DFT results

Within PBEsol, WTaCN in Cm, no. 8 (remark: doubtful: it includes the strain energy of another functional's geometry) is found to have a formation energy per atom of -0.69 eV atom⁻¹.
Within r2SCAN, B_Si in Si (1/32 substitution) (remark: doubtful: it includes the strain energy of another functional's geometry) is found to have an energy of substitution of 0.74 eV.